Simulation summary

We ran one-shot HSE06 on r2SCAN+rVV10 orbitals and geometries on a freestanding (111)-oriented film of cubic ZrO₂ (P4̄3m, 5 cation layers thick) (2 O replaced by NH on each surface per 45 Å² cell) (remark: not checked against measurements; the film left that phase as it relaxed, and what it became depends on the search; sensitive to the arrangement of H; the k-mesh can miss a band edge) and found that its ionisation potential averaged over the two faces is 6.09 eV, its electron affinity referenced to the mean vacuum level of the two surfaces is 1.56 eV and its computed band gap (counting any surface states) is 4.53 eV.

When an O atom (bonded to 1 In and 2 Ga; 2.77 Å from the defect) at interstitial H (charge -1; as a hydroxyl; nearest metals Ga at 2.4 Å, In at 2.7 Å, Ga at 2.7 Å, In at 2.9 Å and Ga at 3.2 Å) in amorphous InGaZnO₄ cooled from the melt at 3 K/ps is calculated with DFT-r2SCAN (remark: not checked against measurements; a learned potential made the glass; it may ionize in a larger cell; metals trap two of the electrons, and in HSE06 such forms are almost never as stable as charge +1; without the cell's charged background, about 0.2 eV higher per unit of positive charge; with the core hole its sign may differ), the O 1s binding energy shift in the initial-state approximation, relative to the O mean in the pristine film is 0.18 eV and the initial-state chemical shift of the O 1s XPS binding energy from the same atom's defect-free value is -0.01 eV.

We ran rev-vdW-DF2 on the band of the Si-O stretch of OH bonded to Si (mixed with the motion of the slab's own bonds; one mode per cell) at the reacting site after the step O-H* + SiPh(OMe)3 → O-SiPh(OMe)2* + MeOH on amorphous SiO2 with 4.1 OH per nm² (1.5 nm² cell) (remark: such values missed their lab check in r2SCAN+rVV10; one small patch, and a learned potential made the glass; the product may have lower forms) and found that its ν̃_harm is 938 1/cm.

We ran r2SCAN-D4//ωB97X-D3(BJ) on the gas-phase ion-pair formation e⁻ + ZnMe(SiCl3) → ZnMe⁺ + SiCl3⁻ + e⁻ (remark: not checked against measurements) and found that its thermochemical reaction threshold ΔE(0 K) is 7.65 eV.

When the Cl-doped (112̄1)[11̄00] symmetric tilt GB in hcp Ru (areal solute density 1/0.84 nm⁻²) is calculated with RPBE (remark: the same calculation in r2SCAN missed its lab check), the min E_seg vs. substitutional solute in bulk Ru (E_seg < 0: segregation favored) is -1.00 eV.

When on-surface decomposition Al(N(CH₃)₂)* → Al* + N(CH₃)₂* over Al/Sc-terminated Al₃Sc(111) is calculated with RPBE//rev-vdW-DF2 (remark: this method puts whole depositions too far uphill), the energy change of the surface reaction, each species adsorbed on its own is 0.49 eV.

We ran r2SCAN+rVV10//rev-vdW-DF2 on the reaction HCl* → Cl* + H* on Si-terminated C54-TiSi2(111) precovered with 8.8 Si per nm² (1.36 nm² surface supercell) (remark: not checked against measurements) and found that its energy change of the surface reaction, each species adsorbed on its own is -1.14 eV.

When the reaction [C5H7O2]* + RuCp2 → C5H5* + [C5H7O2]Ru(C5H5)* (RuCp2 = bis(cyclopentadienyl)ruthenium) at a full inhibitor layer of acetylacetone (enol) (bound by Hacac → C5H7O2* + ½ H2; 3.4 per nm²), less one molecule per cell, on pristine TiN(100) (1.78 nm² surface unit cell) is calculated with rev-vdW-DF2//r2SCAN+rVV10 (remark: not checked against measurements; from a constrained structure, not a true saddle), the TS energy relative to separated reactants is 4.71 eV and the ΔE‡ (from the adsorbed state) is 5.18 eV.

When an extra Al atom in porous organosilicate glass (SiCOH) with two methyl groups to three Si (charge state +1, averaged over cells) is calculated with RPA on r2SCAN's orbitals (remark: not checked against measurements; the glass is a bond-switching model; from 1 of 3 cells), the change in the 10 Å migration barrier from the lowest site, relative to r2SCAN is 0.14 eV.

When a vacant Al site (Va_Al) in θ-alumina in C2/m, No. 12 (charge +1, spin 1, on the Al site with 4 O at a mean 1.77 Å, about C1 symmetry, nucleus: O with 1 O at 1.32 Å and 1 Al at 1.90 Å, 5.46 Å from the atom with the most spin) is calculated with r2SCAN on HSE06 geometries (remark: the state is in doubt), the nuclear quadrupole coupling constant of ¹⁷O is -14.6 MHz and the atomic spin population (Voronoi partitioning) is 0.347 electrons.

When the gas-phase formation of Ta(SiH₃)I₄ and HI from TaI₅ and SiH₄ by silylation is calculated with ωB97X-D3(BJ), the entropy of the singlet transition state relative to the separated reactants at 298 K and 1 bar is -145.0 J/(mol K) and the zero-point vibrational energy contribution to the enthalpy of activation from separated reactants along the singlet path is 0.2 kJ mol⁻¹.

When NH₂O⁻ attack on a Si(OH)₃-OSiH₃ cluster representing SiO₂ with Si–O bond rupture in aqueous medium (3 additional explicit water molecules, 1 M etchant, associative mechanism) is calculated with ωB97M-V/C-PCM//B3LYP-D4 (remark: this method missed its lab check; the change with temperature is unreliable), the decadic logarithm of the Eyring–Polanyi rate per bond in s⁻¹ at 80 °C with etchant at 1 mol dm⁻³ is 4.0.